DFT results

* orthorhombic Ti5Co6Ni in Immm, at p = 3 GPa: DFT (r2SCAN) volume 12.1 Å³ per atom